When Ta$_4$Au [I4/m] (biaxially strained by -1% in the (110) plane) is calculated with PBEsol, the mean density of states in a window of roughly ±0.2 eV centred on E$_F$ is 0.850 states/eV per atom, the E(ε) − E(0) is 2.915 meV per atom and the average in-plane stress (tensile positive) is -2.729 GPa.